Computed values

r²SCAN gives the point defect Fe_Mn in tetragonal MnPd3Al4 [P4/mmm, no. 123] (sublattice concentration 1/4) a density of states within about 0.4 eV of the Fermi energy of 0.359 states/eV per atom, an electron spin polarization in an energy window around EF of -11.02 %, a total magnetic moment per cell of 11.49 μ_B and a highest spin magnetic moment among all atomic sites of 3.337 μ_B.
r²SCAN predicts that vanadium replacing hafnium (next to 1 Hf, 12 Mn and 3 Nb) in trigonal Hf3NbMn8 [P3m1, no. 156] (sublattice concentration 1/9) (remark: doubtful) has a density of states within about 0.4 eV of the Fermi energy of 0.810 states/eV per atom, an electron spin polarization in an energy window around EF of -0.46 %, a total magnetic moment per cell of 24.51 μ_B and a highest spin magnetic moment among all atomic sites of 3.128 μ_B.
r²SCAN+D3(BJ) predicts that a neutral S vacancy (site 1 of 4) in Ti3S4Se2 [P3m1] (36-atom cell) has a density of states within about 0.4 eV of the Fermi energy of 0.435 states/eV per atom.
OFR2 gives the point defect Ta_Pt in trigonal NbSnPtS6 [P3m1, no. 156] (sublattice concentration 1/4) a density of states within about 0.4 eV of the Fermi energy of 0.349 states/eV per atom.
PBEsol gives the point defect N_O (site 1 of 4) in rhombohedral HfNb3O8 [R-3m, no. 166] (x_N = 4.17%) (remark: doubtful: the average over energy may be far from the value at the Fermi level itself, and can even change the other way) a density of states within about 0.4 eV of the Fermi energy of 0.733 states/eV per atom.
r²SCAN+D3(BJ) gives the point defect N_i^0 in trigonal Y3PdAuAgIn3 [P3, no. 143] (27-atom host supercell) a density of states within about 0.4 eV of the Fermi energy of 0.390 states/eV per atom.
HSE06 predicts that monoclinic Ta4CrMo5C4N6 [Cm, no. 8] (intermediate pair) has a density of states within about 0.4 eV of the Fermi energy of 0.120 states/eV per atom, an electron spin polarization in an energy window around EF of 22.53 %, a total magnetic moment per cell of 2.8 μ_B and a highest spin magnetic moment among all atomic sites of 2.535 μ_B.
BEEF-vdW predicts that the point defect Ga_In (next to 1 In and 11 Pd) in orthorhombic Pd13In3 [Amm2, no. 38] (sublattice concentration 1/6) has a density of states within about 0.4 eV of the Fermi energy of 0.812 states/eV per atom.
r²SCAN predicts that the point defect Ga_Cu^0 (site 2 of 2) in hexagonal ordered Cu3In0.5Ga0.5 [P-6m2, no. 187] (24-atom host supercell) has a density of states within about 0.4 eV of the Fermi energy of 0.288 states/eV per atom.
PBEsol gives orthorhombic Mg6Ag5Sn [Immm, no. 71] a density of states within about 0.4 eV of the Fermi energy of 0.269 states/eV per atom.
HSE06 predicts that the point defect V_Rh^0 in monoclinic RhNi3Ge4 [Pm, no. 6] (32-atom host supercell) has a density of states within about 0.4 eV of the Fermi energy of 0.222 states/eV per atom.
HSE06 gives orthorhombic Ni7PdPt8 [Fmmm, no. 69] (dopants on nearby sites) (remark: doubtful: the run may have ended in a false, metastable or unconverged electronic or spin state) a density of states within about 0.4 eV of the Fermi energy of 0.374 states/eV per atom, an electron spin polarization in an energy window around EF of -31.66 %, a total magnetic moment per cell of 23.12 μ_B and a highest spin magnetic moment among all atomic sites of 1.378 μ_B.
HSEsol predicts that orthorhombic ordered Cs2La2Bi2Se0.5S0.5 [Cmmm, no. 65] has a density of states within about 0.4 eV of the Fermi energy of 0.325 states/eV per atom.
WC gives the point defect Sb_Sn in a sheet of ordered Sn0.5Ge0.5Se2 (x_Sb = 25%) a density of states within about 0.4 eV of the Fermi energy of 0.232 states/eV per atom.
optB88-vdW gives rhombohedral Y3Zr3TaN8 [R-3m, no. 166] a density of states within about 0.4 eV of the Fermi energy of 0.181 states/eV per atom.
r²SCAN gives tetragonal CrMnAs [P4/nmm, no. 129] a density of states within about 0.4 eV of the Fermi energy of 0.642 states/eV per atom and a highest spin magnetic moment among all atomic sites of 3.433 μ_B. When CrMnAs (Cu2Sb type, P4/nmm) is measured, the ordered moment is 3.14 μB (for Mn, M(II) site, mainly Mn).
optB88-vdW predicts that monoclinic ordered In2Si0.25Ge0.75O [C2, no. 5] (remark: doubtful: the average over energy may be far from the value at the Fermi level itself, and can even change the other way) has a density of states within about 0.4 eV of the Fermi energy of 0.148 states/eV per atom.
MS-B86bl gives tetragonal WPt6Au [P4/mmm, no. 123] a density of states within about 0.4 eV of the Fermi energy of 0.725 states/eV per atom.
r²SCAN gives tetragonal BaIrRhB2 [I-4m2, no. 119] a density of states within about 0.4 eV of the Fermi energy of 0.249 states/eV per atom.
PBEsol gives orthorhombic La2Ir4GaSi3 [C222, no. 21] a density of states within about 0.4 eV of the Fermi energy of 0.556 states/eV per atom.
PBEsol gives the point defect Sc_Pd^0 in cubic ScPd2Pb [Fm-3m, no. 225] (32-atom host supercell) a density of states within about 0.4 eV of the Fermi energy of 0.510 states/eV per atom.
BEEF-vdW gives the point defect I_Te in tetragonal Hf3Te2 [I4/mmm, no. 139] (sublattice concentration 1/10) a density of states within about 0.4 eV of the Fermi energy of 0.618 states/eV per atom.
HISS gives orthorhombic ordered TiNb0.5Ta0.5Co2Si2 [Pmm2, no. 25] a density of states within about 0.4 eV of the Fermi energy of 0.423 states/eV per atom.
HSE06 predicts that rhombohedral Pt3Se4 [R-3m, no. 166] has a density of states within about 0.4 eV of the Fermi energy of 0.265 states/eV per atom.
HSE06 predicts that the point defect Sn_Se^0 (site 1 of 3) in monoclinic Sc6SnSe5 [C2/m, no. 12] (36-atom host supercell) has a density of states within about 0.4 eV of the Fermi energy of 0.378 states/eV per atom.
HSEsol gives tetragonal TaNb2Rh3 [P4/mmm, no. 123] a density of states within about 0.4 eV of the Fermi energy of 0.632 states/eV per atom.
BEEF-vdW predicts that the point defect V_As^0 (next to 4 In) in trigonal ordered In2.5Al0.5N2As [P3m1, no. 156] (36-atom host supercell) has a density of states within about 0.4 eV of the Fermi energy of 0.143 states/eV per atom.
PBEsol predicts that the point defect Co_Cu in orthorhombic copper germanium selenide (x_Co = 10%) has a density of states within about 0.4 eV of the Fermi energy of 0.248 states/eV per atom, an electron spin polarization in an energy window around EF of -17.30 %, a total magnetic moment per cell of 2.015 μ_B and a highest spin magnetic moment among all atomic sites of 1.578 μ_B.
r²SCAN+D3(BJ) gives monoclinic YZr5Ti6Ir6 [Cm, no. 8] (intermediate pair) a density of states within about 0.4 eV of the Fermi energy of 0.734 states/eV per atom.
PBEsol predicts that the point defect O_i^0 in hexagonal thallium cobalt trichloride [P63/mmc, no. 194] (30-atom host supercell) has a density of states within about 0.4 eV of the Fermi energy of 0.635 states/eV per atom, an electron spin polarization in an energy window around EF of -64.86 %, a total magnetic moment per cell of 17.99 μ_B and a highest spin magnetic moment among all atomic sites of 2.416 μ_B.
r²SCAN+SOC predicts that the point defect V_Ir^0 in tetragonal ordered Hf0.5Zr0.5Ir2Zn [P4/mmm, no. 123] (32-atom host supercell) has a density of states within about 0.4 eV of the Fermi energy of 0.244 states/eV per atom.
r²SCAN gives the point defect As_Te (next to 3 Hf) in trigonal Hf2TaSe4Te2 [P3m1, no. 156] (sublattice concentration 1/8) a density of states within about 0.4 eV of the Fermi energy of 0.314 states/eV per atom.